iridium boride Ir₂B₃ in P6₃/mmc, hexagonal by DFT-r2SCAN → interband ε2 (3 eV) 11, interband ε2 (5 eV) 13
Nb5Si3 in P63/mcm by DFT-r2SCAN → interband ε2 (3 eV) 18, interband ε2 (5 eV) 10